Simulation summary

- cubic indium(III) oxide, Os(In), In site with 6 O ligands, mean bond length 2.19 Å, net spin moment 2 μB when the charge is +3 and 3 μB when it is +2, metastable geometry at charge +2: HSE06 offset ΔQ of the potential energy curve minima for charge states +3 and +2 2.51 amu^½ Å, maximum atomic displacement between charge states +3 and +2 0.15 angstrom
- the reaction Ni(CH2CHCH2)(Cp)* → Ni(CH2CHCH2)* + (Cp)* on Ni-terminated δ-Ni2Si(100) (axes b < a < c): harmonic transition-state theory on r2SCAN+rVV10//rev-vdW-DF2 (remark: the same calculation in rev-vdW-DF2 missed its lab check on barriers; an adsorbate's ring lies on the surface, and has nearly left its metal; the saddle has no imaginary mode on a rigid slab) 200 °C forward rate constant, log10(k/s⁻¹) 11.0, 300 °C forward rate constant, log10(k/s⁻¹) 11.4, 400 °C forward rate constant, log10(k/s⁻¹) 11.7
- reaction Al(N(CH3)2)(acac)* → Al(acac)* + N(CH3)2* on Al-terminated Ni2Al3(10-11), acac: acetylacetonate: RPBE//rev-vdW-DF2 (remark: this method puts whole depositions too far uphill) reaction energy for separately adsorbed reactants and products 0.03 eV
- amorphous In-Ga mixed oxide with a molar In-to-Ga ratio of 1:1, In atom (neighbours O at 2.03, 2.08, 2.22 and 2.22 Å; H at 1.82 Å; nearest metal Ga at 2.92 Å; 1.82 Å from the defect) at an O vacancy holding one H (charge +1; as H on metal; the missing O was bonded to 3 In and 1 Ga; nearest metals In at 2.0 Å, In at 2.1 Å, Ga at 2.4 Å, In at 2.6 Å and In at 3.8 Å): LAK on r2SCAN geometries (remark: such values missed their lab check, which had only other elements; a learned potential made the glass) C_Q (e²qQ/h) of ¹¹⁵In 203 MHz, η (EFG) 0.54
- α-quartz GeO2 (P3121), Mg on Ge's site, charge -1, spin 1/2, about C2 symmetry, nucleus: Ge with 4 O at 1.73 to 1.74 Å, 4.43 Å from the atom with the most spin, mean of 2 alike: r2SCAN on HSE06 geometries ⁷³Ge quadrupolar coupling constant 8.71 MHz, integrated spin magnetization in the atom's Voronoi volume 0.000 electrons
- NH-terminated TiN(111) with NH at every N site of the next layer, reaction N-H* + SiCl4 → N-SiCl3* + HCl (first ligand exchange), slab model with a 0.93 nm² lateral cell: rev-vdW-DF2//r2SCAN+rVV10 (remark: r2SCAN+rVV10 missed its lab check on barriers; a higher saddle may lie on the way) E_a from the adsorbed state 1.13 eV, saddle-point energy relative to the separated reactants 0.78 eV, reverse barrier from the adsorbed products 1.61 eV, effective energy barrier including the desorption step (largest climb from any state to any later state) 1.13 eV
- (0001) face of hexagonal La2O3, initially bare, after each of 5.8 O per nm² is replaced by 2 Br, periodic surface cell, 1.20 nm² in area: rev-vdW-DF2//r2SCAN+rVV10 (remark: a rebuilt layer, which a real surface needn't reach) ΔV_vac relative to the unmodified surface, referenced to the bulk-like potential in the slab interior 1.45 eV
- Si-H bond oxidation by H2O2 together with NH3 in water, with the SiH2(SiH3)-H cluster representing silicon, 3 more H2O in the explicit shell, preassociated etchant at 1 mol/L, alternative to the lowest route, oxidation in one elementary step: ωB97M-V/SMD//B3LYP-D4 (remark: this method missed its lab check) largest free energy barrier at 25 °C measured from the reactants or any preceding minimum 116.7 kJ/mol
- titanium trialuminide (TiAl3) (No. 139), diffusion of interstitial helium, along [001], the slowest diffusion direction: RPBE + harmonic transition-state theory on rescaled r2SCAN geometries and vibrations (remark: not checked against measurements; most of the impurity would be trapped at vacancies, so a measured diffusivity would be lower) base-10 logarithm of the diffusivity D (m²/s) at 100 °C -16.7, base-10 logarithm of the diffusivity D (m²/s) at 400 °C -11.5, base-10 logarithm of the diffusivity D (m²/s) at 800 °C -9.0, Arrhenius activation energy E_a of diffusion at 400 °C 0.88 eV, log10 D_0 (D_0 in m²/s, T = 400 °C) -4.9
- N_O point defect close to the interface of amorphous HfO2 on amorphous InGa3Zn2O8, depth in a-InGa3Zn2O8 = 0.6 Å, relative to interface 1: HSE06 (remark: one site in one model; one charge is only metastable; the glass itself may hold the carrier; includes a wider rearrangement of the stack; this method missed its lab check) E_t − E_v (+1/0), a-InGa3Zn2O8 3.09 eV
- gas-phase ion-pair formation e⁻ + Sn(hmds)(OH) → Sn(hmds)⁺ + OH⁻ + e⁻, hmds: bis(trimethylsilyl)amido: PBE0-D3(BJ)//ωB97X-D3(BJ) (remark: not checked against measurements) 0 K thermochemical threshold energy 7.99 eV
- hafnia (HfO2) (No. 137), Ir(Hf), optimal growth conditions for doping, Ir at -0.66 eV and Hf at -9.07 eV on a chemical-potential scale where the pure elements are 0: r2SCAN with HSE06 band edges (remark: not checked against measurements) E_f(q = +6, E_F = E_VBM) -7.33 eV, E_f(q = +4, E_F = E_VBM) -4.55 eV, E_f(q = +3, E_F = E_VBM) -2.80 eV, E_f(q = +2, E_F = E_VBM) -1.82 eV, E_f(q = +1, E_F = E_VBM) 0.01 eV, E_f(q = 0, E_F = E_VBM) 2.23 eV